Simulation summary

* C10H18N8NiO2 (P-1): r2SCAN+rVV10 44 component of the elastic stiffness tensor in Voigt notation 7.9 GPa, 55 component of the elastic stiffness tensor in Voigt notation 10.6 GPa, 66 component of the elastic stiffness tensor in Voigt notation 18.8 GPa, 14 component of the elastic stiffness tensor in Voigt notation 3.2 GPa, 15 component of the elastic stiffness tensor in Voigt notation -10.8 GPa, 16 component of the elastic stiffness tensor in Voigt notation -3.0 GPa
* Zr3Ir2Zn (Pmma): r²SCAN (remark: elastically unstable) 44 component of the elastic stiffness tensor in Voigt notation -7.6 GPa, 55 component of the elastic stiffness tensor in Voigt notation 49.6 GPa, 66 component of the elastic stiffness tensor in Voigt notation 63.3 GPa
* Ba1 F10 S2 (C2/c): r2SCAN+rVV10 46 component of the elastic stiffness tensor in Voigt notation 4.8 GPa
* Ca8 In2 Pt1 (C2/m): r²SCAN 11 component of the elastic stiffness tensor in Voigt notation 43.1 GPa, 12 component of the elastic stiffness tensor in Voigt notation 17.8 GPa, 13 component of the elastic stiffness tensor in Voigt notation 21.1 GPa, 22 component of the elastic stiffness tensor in Voigt notation 59.0 GPa, 23 component of the elastic stiffness tensor in Voigt notation 19.4 GPa, 33 component of the elastic stiffness tensor in Voigt notation 48.8 GPa